Calculated properties

Task: estimate the MACE-MPA-0 (machine-learned potential) result for FeGaIrTi (F$\bar{4}$3m).
Answer: cell volume per atom 14 Å³/atom

Task: estimate the PET-OMat-S (machine-learned potential) result for Mo$_5$Ta (Cmmm) (10 GPa).
Answer: lowest optical-branch frequency at the BZ center (negative for an imaginary mode) 163.4 1/cm

Q: What does PBEsol give for Sc3GeSe2 (Immm) (+1.5% uniaxial strain along [100])?
A: The calculated bandgap is 0.0 eV.

Task: estimate the PBEsol result for BaBiHMg (P4/nmm) (remark: without LO-TO splitting).
Answer: highest Γ-point phonon frequency 740 1/cm

Task: estimate the PBEsol result for Ag$_2$GeS$_4$Zn (I$\bar{4}$2m).
Answer: electron effective mass 0.11 m_0

Q: What does r2SCAN give for MgCdTe2 (Pmc21)?
A: The formation energy per atom is -0.8 eV/atom.

Task: estimate the rVV10 result for zirconium molybdate (C2/m) (under +3.38% shear between [100] and [010]).
Answer: energy relative to the unstrained structure 2.158 meV/atom and σ$_{shear}$ 1.345 GPa

Q: What does r2SCAN give for CuHfPdY (F$\bar{4}$3m)?
A: The cell volume per atom is 19 Å³/atom.

Q: What does r2SCAN give for C$_4$VW$_3$ (Cmm2)?
A: The cell volume per atom is 10 Å³/atom.

Task: estimate the PET-MAD-S 1.6+D3(BJ) (machine-learned potential) result for Cu$_2$HfS$_4$Zn (I$\bar{4}$2m) (biaxial ε$_∥$ = -0.8%, (001) plane).
Answer: energy relative to the unstrained structure 0.558 meV/atom and average in-plane normal stress (+ tensile, − compressive) -0.581 GPa

Task: estimate the r2SCAN result for CsK3AuCl3 (Pm-3m) (+1.5% biaxial strain in the (111) plane).
Answer: energy relative to the unstrained structure 0.950 meV/atom and average in-plane normal stress (+ tensile, − compressive) 0.275 GPa

Task: estimate the PBEsol result for CdK$_2$S$_4$Sn (I$\bar{4}$2m) (3 GPa) (remark: without LO-TO splitting).
Answer: highest Γ-point phonon frequency 359 1/cm